Calculated properties

HISS run on interstitial Ga atom in the vicinity of the a-Al2O3/a-InGa3Zn2O8 interface, 5.2 Å into the amorphous Al2O3 from interface 2, bonded to 4 O at charge +3, bonded to 1 O at charge +1, Fermi level at the VBM of amorphous InGa3Zn2O8, against α-Ga (remark: one site in one model; a hybrid's energy for a metal is a doubtful reference; not checked against measurements) finished: formation energy (charge +3) = -9.78 eV, formation energy (charge +2) = -5.54 eV, formation energy (charge +1) = -1.72 eV
r2SCAN meta-GGA run on substitutional As on the Ga site near the As-terminated GaAs(001) surface covered with Al2O3, 2.5 Å into the GaAs from interface 2, the lower As-terminated (001) face of GaAs against Al2O3, at a site bonded to 4 As, Fermi level at the VBM of GaAs, against grey As and α-Ga (remark: one site in one model; not checked against measurements) finished: formation energy (charge +2) = 1.83 eV, formation energy (charge +1) = 1.70 eV, formation energy (charge 0) = 1.62 eV
HISS run on interstitial Si near the interface of Si4O5N2 on Si(001), 1.6 Å into the Si from interface 1, bonded to 1 N + 1 O + 1 Si at charge +2, bonded to 2 Si at charge -1, Fermi level at the VBM of Si, against Si (remark: one site in one model; the defect moves or rebonds away from this site; not checked against measurements) finished: formation energy (charge +1) = 3.00 eV, formation energy (charge 0) = 2.06 eV
HISS run on an O vacancy near the interface of nitrided SiO2 on 4H-SiC(11-20), 2.6 Å into the amorphous SiO2 from interface 1, at a site bonded to 2 Si, Fermi level at the VBM of 4H-SiC, against O2 molecules (remark: one site in one model; a charge may be bound only by the small cell; not checked against measurements) finished: formation energy (charge +1) = 6.76 eV